Task: estimate the r2SCAN+rVV10 result for O-doped layered hexagonal AlN, held flat, with O on 6.25% of anion sites and 2.08% of cation sites vacant for compensation (clamped to the wurtzite phase's (0001) plane at -1% biaxial strain, Al47N45O3 cell).
Answer: volume per cation site 18.14 Å³, c/a ratio 1.444 and mean in-plane stress (positive if tensile) -41.0 GPa

Task: estimate the r2SCAN+rVV10 result for tetragonal HfO$_2$:Sc,V (P42/nmc, 9.38% Sc and 9.38% V relative to all cations) (relaxed lattice parameters and positions (zero stress), one Hf$_{26}$Sc$_3$V$_3$O$_{64}$ SQS, no configurational averaging) (remark: the tetragonal cell is distorted, and is tetragonal only on average).
Answer: volume per cation site 32.94 Å³

Q: What does r2SCAN+rVV10 give for polar orthorhombic (Pca21) ZrO2 with Ce on 12.5% of the cation sites ((111) film at +2% biaxial strain, one quasi-random Zr28Ce4O64 cell, uniform polarization reversal with the polar and spacer layers swapping roles)?
A: The volume per cation site (at the transition state) is 35.54 Å³ and the calculated band gap (at the transition state) is 2.40 eV.

Task: estimate the r2SCAN+rVV10 result for antipolar orthorhombic (Pbca) HfO2 with uncompensated vacancies on 3.12% of the O sites (clamped to the polar phase's (111) plane at +2% biaxial strain, in its own lowest orientation, Hf32O62 cell).
Answer: volume per cation site 33.62 Å³ and mean in-plane stress (positive if tensile) 8.2 GPa